{"compound": "ZnMgO2", "space_group": "C222, No. 21", "system": "V(Zn)^{×} (site 1 of 2), vs. pure elements, 24 atoms/cell", "method": "DFT (r2SCAN)", "E_f [eV]": 6.25}
{"compound": "NiCoScGe2", "space_group": "I-4m2, No. 119", "system": "Sc(Ge)^{×}, vs. pure elements, 25 atoms/cell", "method": "DFT (r2SCAN)", "E_f [eV]": 2.01}
{"compound": "SnHf2GeO8", "space_group": "Pmmm, No. 47", "system": "V(O)^{×} (site 1 of 6), vs. pure elements, 24 atoms/cell", "method": "DFT (r2SCAN)", "E_f [eV]": 4.54}
{"compound": "ZnCuPd3", "space_group": "Cmcm, No. 63", "system": "V(Zn)^{×}, vs. pure elements, 30 atoms/cell", "method": "SevenNet-l3i5 (machine-learned potential)", "E_f [eV]": 2.30}
{"compound": "MoW4S7Se3", "space_group": "Cm, No. 8", "system": "Mo(W)^{×} (site 2 of 4), vs. pure elements, 30 atoms/cell", "method": "r²SCAN+rVV10", "E_f [eV]": -0.35}
{"compound": "PtPd9Ag2", "space_group": "P4/mmm", "system": "neutral Ag vacancy, 24-atom cell, from the pure elements", "method": "DFT (r2SCAN)", "E_f [eV]": 1.54}
{"compound": "Al2AgLiS4", "space_group": "I-4, No. 82", "system": "Al(i)^{×}, vs. pure elements, 32 atoms/cell", "method": "DFT (r2SCAN)", "E_f [eV]": 4.13}
{"compound": "Zr3Hf4N7", "space_group": "C2/m, No. 12", "system": "V(N)^{×} (site 2 of 4), vs. pure elements, 42 atoms/cell", "method": "hybrid DFT (HSE06)", "remark": "doubtful: it includes the strain energy of another functional's geometry", "E_f [eV]": 3.29}
{"compound": "Ni5AuTe8", "space_group": "I-4m2, No. 119", "system": "V(Ni)^{×} (6-fold site), vs. pure elements, 28 atoms/cell", "method": "optB88-vdW", "remark": "doubtful: it includes the strain energy of another functional's geometry", "E_f [eV]": 1.09}
{"compound": "Cu3SbSe4", "space_group": "P-43m", "system": "neutral Sb-on-Se antisite, 32-atom cell, from the pure elements", "method": "PET-OMat-S (machine-learned potential)", "E_f [eV]": 0.89}
{"compound": "HfTlS2F", "space_group": "P2_1/m, No. 11", "system": "V(Hf)^{×}, vs. pure elements, 30 atoms/cell", "method": "vdW-DF3-opt2", "remark": "doubtful: it includes the strain energy of another functional's geometry", "E_f [eV]": 9.64}
{"compound": "Ga3ZnAu4Y2", "space_group": "P-4m2, No. 115", "system": "V(Au)^{×} (site 3 of 3), vs. pure elements, 30 atoms/cell", "method": "DFT (r2SCAN)", "E_f [eV]": 1.48}
{"compound": "AlPt6Zr", "space_group": "P4/mmm, No. 123", "system": "V(Pt)^{×} (next to 4 Al and 8 Pt), vs. pure elements, 32 atoms/cell", "method": "DFT (r2SCAN)", "E_f [eV]": 1.54}
{"compound": "Ta6WMo", "space_group": "I4/mmm", "system": "neutral Mo-on-W antisite, 32-atom cell, from the pure elements", "method": "DFT-PBEsol", "E_f [eV]": -0.21}
{"compound": "Sn2CuNi", "space_group": "Pmma, No. 51", "system": "V(Cu)^{×}, vs. pure elements, 32 atoms/cell", "method": "SevenNet-0 (machine-learned potential)", "E_f [eV]": 0.51}
{"compound": "Mn2La2BaO7", "space_group": "I4/mmm, No. 139", "system": "Ba(La)^{×}, vs. pure elements, 24 atoms/cell", "method": "vdW-DF-C09", "remark": "doubtful: it includes the strain energy of another functional's geometry", "E_f [eV]": 1.60}